Relaxed structures from a DFT study of Au on Ga's site at the As core of the Frank partial of vacancy type in GaAs (F-43m)

They can include metastable forms and reference structures, such as a clean host or a free molecule. Learned potentials proposed many of the starting structures, and made any amorphous part.

The defect in the dipole's cell (As308AuGa307, charge +2), relaxed in r2SCAN:
616
Lattice="21.3215 -21.2769 -1.8854 20.0624 21.2769 1.9412 0 0 16.0337" pbc="T T T"
Ga 10.258 -3.63 -0.052
Ga 23.979 -14.357 0.039
As 23.999 -11.891 0.043
Ga 26.33 -11.077 0.007
As 26.302 -8.61 0.032
Ga 28.535 -7.615 0.012
As 33.068 -7.427 0.045
Ga 7.86 -6.652 0.037
As 28.497 -5.206 0.032
Ga 24.008 -4.557 0.042
As 7.895 -4.19 0.023
Ga 30.543 -3.883 0.045
Ga 3.338 -2.981 0.028
As 24.099 -2.121 0.038
Ga 29.528 -1.691 0.042
Ga 26.36 -1.224 0.023
As 3.474 -0.505 0.042
As 37.708 -0.349 0.048
As 19.107 -18.341 0.09
Ga 21.496 -17.585 0.089
As 21.609 -15.122 0.065
Ga 16.958 -14.102 0.074
As 17.009 -11.635 0.067
Ga 19.36 -10.955 0.062
Ga 12.438 -10.408 0.075
As 19.382 -8.502 0.06
As 12.445 -7.951 0.084
Ga 21.708 -7.766 0.051
Ga 14.813 -7.383 0.055
Ga 35.274 -6.242 0.06
As 21.704 -5.318 0.052
As 14.835 -4.944 0.051
Ga 17.186 -4.323 0.062
As 35.276 -3.72 0.056
Ga 37.637 -2.842 0.058
As 17.23 -1.901 0.078
Ga 19.552 -1.169 0.064
Ga 12.56 -0.567 0.054
Au 11.282 4.354 0.488
As 12.535 1.845 0.856
Ga 9.453 7.564 1.84
Ga 7.411 3.503 1.91
As 7.397 6.115 1.946
As 9.537 10.042 1.871
Ga 11.688 11.352 1.926
Ga 27.478 -14.321 2.022
As 27.493 -11.812 2.04
Ga 22.837 -11.063 2.05
Ga 29.694 -10.624 2.018
As 29.76 -8.156 2.038
Ga 25.159 -7.793 2.038
As 8.959 -7.572 2.05
As 25.145 -5.336 2.045
Ga 27.395 -4.393 2.033
As 31.878 -4.251 2.049
Ga 13.71 -4.071 2.037
As 4.485 -3.862 2.03
Ga 6.866 -3.203 2.036
As 27.717 -1.96 2.036
As 13.666 -1.652 2.021
Ga 22.994 -1.254 2.046
As 7.123 -0.714 2.028
As 34.068 -0.297 2.042
Ga 4.789 0.292 2.017
Ga 31.878 0.993 2.031
As 22.983 1.175 2.041
Ga 25.292 1.949 2.029
As 4.971 2.79 2.003
As 32.159 3.476 2.022
Ga 34.546 4.032 2.024
As 25.302 4.357 2.019
As 18.508 4.543 2.02
Ga 27.65 4.922 2.018
Ga 20.81 5.309 2.013
As 34.66 6.518 2.011
As 27.729 7.357 2.003
As 14.116 7.729 1.964
As 20.847 7.746 1.996
Ga 30.112 7.859 2.006
Ga 23.164 8.479 1.996
Ga 16.367 8.621 1.985
As 30.129 10.317 1.997
As 23.188 10.919 1.983
As 16.325 11.056 1.968
Ga 25.529 11.596 1.986
Ga 18.628 11.88 1.973
As 25.557 14.039 1.974
As 18.638 14.331 1.961
Ga 20.975 15.102 1.967
As 21.032 17.557 1.957
As 22.679 -18.413 2.099
Ga 17.942 -17.489 2.092
As 25.133 -15.164 2.062
As 18.076 -15.01 2.077
Ga 20.443 -14.284 2.07
As 20.495 -11.819 2.064
As 13.554 -11.338 2.068
Ga 15.91 -10.716 2.071
As 22.847 -8.602 2.053
As 15.923 -8.261 2.068
Ga 18.276 -7.625 2.064
Ga 11.309 -6.963 2.056
Ga 31.883 -6.775 2.052
As 18.289 -5.184 2.066
As 11.312 -4.476 2.052
Ga 20.609 -4.459 2.058
Ga 34.056 -2.918 2.053
As 20.682 -2.02 2.057
Ga 16.063 -1.051 2.056
Ga 38.948 0.458 2.051
As 16.227 1.345 2.067
Ga 18.507 2.115 2.051
Ga 14.032 5.348 2.208
As 11.645 4.911 2.859
As 12.695 1.613 3.339
As 10.845 7.051 3.751
Ga 12.927 8.373 3.949
As 19.96 20.875 3.946
Ga 26.292 -11.063 4.048
As 12.448 -7.936 4.036
Ga 28.514 -7.592 4.038
As 28.487 -5.19 4.045
Ga 3.342 -2.97 4.024
As 17.227 -1.889 4.047
Ga 29.525 -1.693 4.026
Ga 19.549 -1.16 4.045
As 3.482 -0.488 3.997
Ga 1.151 0.393 3.994
As 30.535 0.495 4.04
Ga 35.361 0.523 4.038
As 26.396 1.149 4.043
Ga 21.851 2.02 4.042
Ga 15.037 2.154 4.007
As 8.518 2.589 4.028
As 35.62 3.052 4.033
Ga 3.752 3.635 3.98
As 28.738 4.115 4.041
As 21.905 4.454 4.027
Ga 31.128 4.476 4.038
Ga 24.216 5.191 4.035
As 31.218 6.934 4.016
Ga 33.586 7.477 4.019
As 24.276 7.621 4.001
As 17.46 7.798 4.003
Ga 26.618 8.272 3.986
Ga 19.754 8.598 4.007
As 26.647 10.705 3.984
As 12.902 10.787 3.951
As 19.758 11.041 3.984
Ga 29.023 11.246 3.997
Ga 15.15 11.81 3.968
Ga 22.082 11.796 3.986
As 22.115 14.247 3.974
As 15.151 14.278 3.955
Ga 24.467 14.951 3.982
Ga 17.47 15.143 3.962
As 17.498 17.608 3.952
Ga 19.866 18.4 3.957
As 19.107 -18.342 4.101
Ga 21.496 -17.588 4.102
As 21.591 -15.124 4.083
Ga 23.949 -14.355 4.07
Ga 16.961 -14.107 4.081
As 23.976 -11.89 4.065
As 17.014 -11.639 4.072
Ga 19.367 -10.957 4.072
Ga 12.446 -10.393 4.056
As 26.289 -8.6 4.052
As 19.385 -8.503 4.068
Ga 21.714 -7.77 4.062
Ga 14.811 -7.352 4.068
As 33.067 -7.434 4.061
Ga 7.861 -6.647 4.057
Ga 35.274 -6.244 4.069
As 21.708 -5.321 4.062
As 14.822 -4.903 4.064
Ga 24.013 -4.564 4.054
Ga 17.182 -4.313 4.064
As 7.895 -4.179 4.059
Ga 30.542 -3.884 4.052
As 35.274 -3.721 4.057
Ga 37.635 -2.842 4.066
As 24.098 -2.126 4.055
Ga 26.359 -1.231 4.051
Ga 12.66 -0.727 4.068
As 37.705 -0.348 4.053
Ga 8.217 0.089 4.127
As 19.545 1.272 4.079
As 15.228 4.534 4.119
Ga 17.482 5.369 4.061
Ga 10.26 -3.645 4.159
Ga 10.944 3.099 4.328
As 10.334 -1.22 4.788
Ga 28.613 1.824 4.799
Ga 9.536 7.385 5.835
As 7.357 6.143 5.905
As 9.587 9.92 5.867
Ga 27.493 -14.327 6.049
Ga 29.713 -10.651 5.999
As 29.77 -8.175 6.026
As 4.46 -3.86 6.035
Ga 4.652 0.327 6.021
Ga 31.935 0.874 6.042
As 22.934 1.166 6.045
Ga 25.215 1.912 6.033
As 4.942 2.809 5.993
As 32.157 3.413 6.03
Ga 7.36 3.59 6.005
Ga 34.532 4.023 6.035
As 25.337 4.342 6.024
Ga 27.672 5.057 6.021
Ga 20.831 5.298 6.048
As 34.661 6.511 6.025
As 14.007 7.546 5.958
As 27.717 7.455 6.01
As 20.869 7.738 6.007
Ga 30.117 7.878 6.013
Ga 16.265 8.534 5.994
Ga 23.18 8.483 6.006
As 30.138 10.332 6.003
As 23.196 10.922 5.992
As 16.29 10.995 5.974
Ga 11.678 11.344 5.953
Ga 25.541 11.58 5.996
Ga 18.6 11.852 5.982
As 25.563 14.03 5.988
As 18.626 14.312 5.969
Ga 20.968 15.095 5.973
As 21.033 17.555 5.962
As 22.686 -18.412 6.111
Ga 17.939 -17.486 6.101
As 25.141 -15.161 6.076
As 18.075 -15.007 6.091
Ga 20.441 -14.281 6.091
As 20.496 -11.817 6.082
As 27.501 -11.818 6.051
As 13.544 -11.316 6.073
Ga 22.839 -11.061 6.079
Ga 15.908 -10.725 6.072
As 22.848 -8.599 6.072
As 15.921 -8.274 6.062
Ga 25.162 -7.793 6.067
As 8.976 -7.583 6.056
Ga 18.271 -7.626 6.07
Ga 11.361 -7.093 6.068
Ga 31.881 -6.769 6.061
As 25.147 -5.336 6.064
As 18.279 -5.186 6.068
As 11.403 -4.663 6.067
Ga 20.6 -4.462 6.062
Ga 27.402 -4.4 6.06
As 31.876 -4.244 6.058
Ga 13.729 -3.98 6.069
Ga 6.825 -3.18 6.056
Ga 34.069 -2.933 6.062
As 20.647 -2.025 6.061
As 27.734 -1.967 6.052
As 13.832 -1.523 6.081
Ga 22.965 -1.263 6.052
Ga 16.19 -1.02 6.071
As 6.91 -0.652 6.073
As 34.126 -0.326 6.051
Ga 38.954 0.456 6.059
As 16.042 1.383 6.115
Ga 18.382 2.12 6.071
As 18.534 4.543 6.083
Ga 13.908 5.092 6.081
As 12.123 3.421 6.422
As 10.372 -1.192 7.321
Ga 28.612 1.826 7.272
As 10.711 6.876 7.847
Ga 8.32 0.195 7.946
As 12.878 10.689 7.95
As 14.833 -4.942 8.05
As 7.909 -4.186 8.035
Ga 10.268 -3.622 7.969
Ga 3.343 -2.966 8.04
Ga 26.354 -1.225 8.041
As 3.483 -0.483 8.047
Ga 1.15 0.394 8.029
As 30.532 0.495 8.041
As 26.393 1.156 8.029
As 19.554 1.263 8.049
As 8.579 2.81 8.026
As 35.62 3.049 8.039
Ga 3.763 3.639 7.999
As 28.736 4.122 8.01
As 21.927 4.448 8.05
Ga 31.128 4.477 8.017
Ga 24.232 5.19 8.018
As 31.218 6.936 8.016
Ga 33.583 7.492 8.022
As 24.277 7.619 8.015
As 17.455 7.793 7.994
Ga 12.834 8.226 7.951
Ga 26.62 8.268 8.032
Ga 19.751 8.592 7.998
As 26.646 10.7 8.01
As 19.755 11.036 7.987
Ga 29.02 11.24 8.007
Ga 15.116 11.775 7.967
Ga 22.08 11.793 7.991
As 22.11 14.245 7.98
As 15.139 14.257 7.961
Ga 24.459 14.951 7.983
Ga 17.461 15.134 7.968
As 17.497 17.604 7.958
Ga 19.87 18.402 7.964
As 19.983 20.878 7.953
As 19.105 -18.34 8.106
Ga 21.493 -17.583 8.108
As 21.608 -15.121 8.096
Ga 23.977 -14.354 8.098
Ga 16.959 -14.1 8.093
As 24.004 -11.89 8.085
As 17.009 -11.631 8.083
Ga 26.339 -11.081 8.091
Ga 19.36 -10.952 8.082
Ga 12.44 -10.407 8.089
As 26.308 -8.614 8.071
As 19.379 -8.498 8.077
As 12.446 -7.949 8.097
Ga 21.707 -7.764 8.072
Ga 28.551 -7.639 8.062
Ga 14.815 -7.381 8.061
As 33.066 -7.437 8.065
Ga 7.865 -6.652 8.052
Ga 35.27 -6.247 8.078
As 21.699 -5.315 8.07
As 28.506 -5.223 8.059
Ga 24.004 -4.557 8.062
Ga 17.184 -4.32 8.075
Ga 30.543 -3.886 8.066
As 35.274 -3.723 8.072
Ga 37.634 -2.845 8.074
As 24.092 -2.119 8.056
As 17.226 -1.898 8.096
Ga 29.525 -1.695 8.059
Ga 19.548 -1.169 8.079
Ga 12.691 -0.589 8.074
As 37.704 -0.35 8.064
Ga 35.361 0.521 8.063
Ga 21.857 2.015 8.053
As 15.126 4.537 8.117
Ga 17.401 5.367 8.08
Ga 14.958 2.133 8.223
Ga 10.705 4.371 8.151
As 12.6 1.744 8.843
Ga 9.442 7.576 9.778
As 7.369 6.15 9.944
As 9.534 10.033 9.932
Ga 11.686 11.341 9.948
Ga 27.396 -4.394 10.05
As 4.492 -3.855 10.039
Ga 6.878 -3.193 10.034
As 27.715 -1.961 10.049
As 7.15 -0.687 10.008
Ga 4.796 0.296 10.025
Ga 31.878 0.992 10.047
Ga 25.289 1.949 10.045
As 4.956 2.796 10.017
As 32.159 3.476 10.038
Ga 7.361 3.568 10.019
Ga 34.546 4.032 10.04
As 25.304 4.358 10.042
Ga 27.652 4.921 10.037
Ga 20.821 5.307 10.048
As 34.661 6.519 10.028
As 27.731 7.356 10.021
As 14.087 7.678 9.959
As 20.851 7.744 10.014
Ga 30.114 7.857 10.022
Ga 23.167 8.48 10.013
Ga 16.336 8.602 9.986
As 30.131 10.315 10.012
As 23.191 10.921 9.999
As 16.31 11.041 9.976
Ga 25.532 11.598 10.002
Ga 18.617 11.873 9.985
As 25.562 14.042 9.989
As 18.635 14.327 9.975
Ga 20.975 15.103 9.982
As 21.036 17.561 9.972
As 22.674 -18.416 10.112
Ga 17.943 -17.488 10.11
As 25.176 -15.172 10.103
As 18.075 -15.009 10.097
Ga 27.555 -14.354 10.096
Ga 20.442 -14.284 10.097
As 20.492 -11.818 10.086
As 27.556 -11.838 10.101
As 13.553 -11.337 10.084
Ga 22.835 -11.062 10.081
Ga 15.907 -10.712 10.086
As 22.846 -8.6 10.075
As 15.918 -8.256 10.082
As 29.788 -8.203 10.077
Ga 25.16 -7.791 10.068
As 8.958 -7.579 10.063
Ga 18.271 -7.621 10.082
Ga 11.308 -6.969 10.071
Ga 31.883 -6.785 10.078
As 25.143 -5.334 10.064
As 18.281 -5.18 10.084
As 11.316 -4.485 10.072
Ga 20.602 -4.456 10.076
As 31.882 -4.256 10.065
Ga 13.726 -4.117 10.064
Ga 34.055 -2.92 10.07
As 20.673 -2.017 10.078
As 13.688 -1.722 10.062
Ga 22.986 -1.252 10.064
Ga 16.064 -1.068 10.093
As 34.067 -0.297 10.059
Ga 38.945 0.459 10.064
As 22.979 1.176 10.06
As 16.245 1.327 10.11
Ga 18.515 2.102 10.078
As 18.527 4.531 10.07
Ga 13.987 5.279 10.125
Ga 29.806 -10.695 10.174
As 11.574 4.747 10.51
As 12.762 1.461 11.392
As 10.855 6.884 11.611
Ga 12.885 8.33 11.938
Ga 3.337 -2.983 12.033
Ga 29.528 -1.694 12.042
As 3.47 -0.507 11.991
Ga 1.146 0.389 12.002
Ga 15.034 2.137 12.045
As 8.502 2.535 12.04
As 35.621 3.052 12.049
Ga 3.745 3.627 12.011
As 31.218 6.934 12.033
Ga 33.586 7.477 12.035
As 24.274 7.619 12.019
As 17.439 7.795 12.008
Ga 26.617 8.27 12.002
Ga 19.739 8.592 12.015
As 26.645 10.703 12
As 12.882 10.765 11.973
As 19.75 11.038 11.996
Ga 29.022 11.24 12.012
Ga 15.127 11.793 11.973
Ga 22.077 11.795 11.999
As 22.116 14.248 11.988
As 15.147 14.268 11.968
Ga 24.469 14.954 11.994
Ga 17.465 15.137 11.975
As 17.496 17.604 11.966
Ga 19.863 18.398 11.97
As 19.956 20.873 11.957
As 19.109 -18.341 12.118
Ga 21.5 -17.59 12.121
As 21.605 -15.127 12.102
Ga 23.973 -14.364 12.096
Ga 16.956 -14.106 12.098
As 23.988 -11.895 12.084
As 17.008 -11.637 12.089
Ga 26.314 -11.081 12.073
Ga 19.359 -10.955 12.089
Ga 12.444 -10.397 12.072
As 26.299 -8.61 12.07
As 19.38 -8.501 12.084
As 12.446 -7.941 12.054
Ga 21.707 -7.766 12.077
Ga 28.526 -7.595 12.053
Ga 14.812 -7.365 12.096
As 33.09 -7.416 12.08
Ga 7.854 -6.658 12.066
Ga 35.284 -6.235 12.085
As 21.704 -5.317 12.077
As 28.488 -5.192 12.059
As 14.823 -4.923 12.102
Ga 24.008 -4.558 12.068
Ga 17.178 -4.318 12.091
As 7.886 -4.194 12.063
Ga 30.544 -3.885 12.065
As 35.279 -3.716 12.073
Ga 37.638 -2.839 12.081
As 24.097 -2.122 12.07
As 17.222 -1.895 12.086
Ga 19.545 -1.163 12.074
Ga 26.359 -1.228 12.065
Ga 12.672 -0.823 12.129
As 37.707 -0.346 12.069
Ga 8.205 0.051 12.135
As 30.537 0.495 12.057
Ga 35.362 0.523 12.054
As 26.397 1.152 12.058
As 19.547 1.268 12.111
Ga 21.852 2.018 12.067
Ga 10.974 2.952 12.119
As 28.741 4.115 12.059
As 15.138 4.531 12.106
As 21.906 4.452 12.059
Ga 31.131 4.475 12.055
Ga 24.218 5.19 12.059
Ga 17.414 5.363 12.07
Ga 10.251 -3.666 12.179
As 10.319 -1.251 12.814
Ga 28.615 1.824 12.815
Ga 9.93 6.175 13.783
Ga 29.797 -10.658 13.918
As 7.436 5.917 13.935
As 9.787 9.768 13.948
Ga 27.596 -14.362 14.049
As 27.564 -11.838 14.043
As 29.779 -8.175 14.041
Ga 4.615 0.274 14.029
As 4.902 2.735 14.003
As 32.158 3.413 14.048
As 25.341 4.341 14.044
Ga 27.675 5.057 14.039
Ga 13.839 5.213 14.037
As 34.658 6.511 14.042
As 27.716 7.455 14.027
As 14.018 7.629 13.967
As 20.855 7.737 14.019
Ga 30.116 7.877 14.03
Ga 23.17 8.478 14.02
Ga 16.28 8.574 14.002
As 30.136 10.331 14.021
As 23.188 10.917 14.006
As 16.292 11.022 13.986
Ga 11.634 11.375 13.973
Ga 25.533 11.575 14.01
Ga 18.601 11.861 13.996
As 25.556 14.023 14.002
As 18.626 14.317 13.984
Ga 20.966 15.094 13.988
As 21.029 17.551 13.975
As 22.69 -18.415 14.13
Ga 17.941 -17.488 14.118
As 25.201 -15.175 14.079
As 18.072 -15.008 14.105
Ga 20.438 -14.284 14.1
As 20.49 -11.819 14.092
As 13.541 -11.317 14.091
Ga 22.831 -11.06 14.082
Ga 15.906 -10.729 14.093
As 22.845 -8.598 14.081
As 15.921 -8.279 14.089
Ga 25.158 -7.786 14.067
As 8.969 -7.585 14.073
Ga 18.27 -7.629 14.089
Ga 11.357 -7.104 14.086
Ga 31.879 -6.764 14.069
As 25.145 -5.331 14.073
As 18.281 -5.191 14.09
As 11.397 -4.678 14.089
Ga 20.6 -4.464 14.082
Ga 27.398 -4.39 14.065
As 31.878 -4.24 14.074
Ga 13.725 -4 14.111
As 4.442 -3.88 14.05
Ga 6.805 -3.215 14.06
Ga 34.071 -2.931 14.078
As 20.652 -2.028 14.083
As 27.737 -1.96 14.063
Ga 22.969 -1.263 14.071
Ga 16.169 -1.019 14.105
As 6.865 -0.714 14.056
As 34.129 -0.325 14.068
Ga 38.958 0.456 14.075
Ga 31.937 0.874 14.058
As 22.938 1.164 14.067
Ga 25.219 1.911 14.052
Ga 18.374 2.122 14.098
Ga 7.32 3.413 14.097
Ga 34.533 4.023 14.052
As 11.536 4.271 14.066
As 18.487 4.547 14.092
Ga 20.797 5.298 14.063
As 13.813 -1.543 14.159
As 16.029 1.39 14.156
As 10.279 -1.203 15.343
Ga 28.614 1.827 15.288
Ga 8.168 0.183 15.965
Ga 1.152 0.39 16.048
As 26.398 1.156 16.047
As 8.64 2.624 16.017
Ga 3.775 3.619 16.015
As 28.738 4.122 16.028
Ga 31.13 4.477 16.035
Ga 24.225 5.189 16.03
As 10.811 6.843 15.99
As 31.217 6.936 16.034
Ga 33.581 7.492 16.04
As 24.272 7.618 16.029
As 17.441 7.797 16.007
Ga 12.872 8.284 15.985
Ga 26.615 8.267 16.048
Ga 19.742 8.587 16.014
As 12.894 10.737 15.963
As 26.641 10.699 16.026
As 19.747 11.033 16.002
Ga 29.015 11.239 16.024
Ga 15.131 11.791 15.994
Ga 22.072 11.785 16.008
As 22.101 14.235 15.996
As 15.149 14.27 15.98
Ga 24.448 14.936 16
Ga 17.468 15.141 15.986
As 17.5 17.609 15.975
Ga 19.873 18.402 15.98
As 19.986 20.877 15.969
As 30.533 0.498 16.057
Ga 35.363 0.522 16.08
As 19.554 1.263 16.067
Ga 21.857 2.015 16.07
As 35.621 3.05 16.056
As 21.918 4.449 16.055
As 15.003 4.582 16.117
Ga 17.322 5.368 16.076
Ga 14.925 2.182 16.241
